Calculated properties

DFT-PBEsol gives I incorporated on the S sublattice in cubic SnS₂ [Fd3̄m, cubic] (1/32 substitution) (remark: doubtful) a substitution energy of 0.13 eV. When URhAl (P-62m) is measured, the ordered moment is 0.94 μB (ZrNiAl type, for U, polarized neutron diffraction). DFT-HSE06 gives hexagonal URhAl [P6̄2m, hexagonal] a density of states within about 0.4 eV of the Fermi level of 0.504 states/eV per atom, a spin polarisation near the Fermi level of 6.33 % and a largest spin moment on one atom of 1.988 μB. DFT-PBEsol gives the tetragonal Ga₂SiS(110) surface [I4̄2d, tetragonal] (9.8 Å thin film) a computed band gap of 0.78 eV. r²SCAN+D3(BJ) gives Ge incorporated on the P sublattice in monoclinic P₂S₅ [C2/c, monoclinic] (1/8 substitution) a net spin moment of the cell of 1 μB and a largest spin moment on one atom of 0.365 μB. DFT (LDA) predicts that the hexagonal Ca₃PtAl₃Sn₂(101̄0) surface [P6̄2m, hexagonal] (18.8 Å thin film) has a density of states within about 0.2 eV of the Fermi level of 0.490 states/eV per atom. DFT-r2SCAN predicts that a neutral N vacancy (next to 1 Mg and 5 Sc) in monoclinic MgSc₆HfN₈ [C2/m, monoclinic] (48-site supercell, all Δμ = 0 relative to the elemental phases) has a formation energy of 3.76 eV. vdW-DF-C09 predicts that Li incorporated on the Mg sublattice in tetragonal Mg₂Pt₉Ag [P4/mmm, tetragonal] (1/4 substitution) has a density of states within about 0.4 eV of the Fermi level of 0.778 states/eV per atom. DFT-HSE06 gives Co substituting for Ir in IrO2 [P42/mnm] (6.25% Co) a density of states within about 0.4 eV of the Fermi level of 0.354 states/eV per atom. DFT-r2SCAN gives the (110) surface of Sn3AsTe2 [I4/mmm] (12.1 Å film) a work function of 4.44 eV. DFT-r2SCAN gives orthorhombic LaAgZn₂ [Pnma, orthorhombic] a volume of 20.8 Å³/atom. r²SCAN+D3(BJ)-ATM predicts that orthorhombic ordered Sn₀.₂₅Ge₀.₇₅ [Pmm2, orthorhombic] has a formation energy of 0.06 eV/atom. MVS predicts that GaB4P5 [R3m] has a density of states within about 0.4 eV of the Fermi level of 0.060 states/eV per atom.